Simulation summary

We ran vdW-DF2 on MgZnSi2P4 in Cm, monoclinic and found that its ΔH_mix relative to MgSiP2 (Cm) and ZnSiP2 (Cm) is 3.387 meV/atom.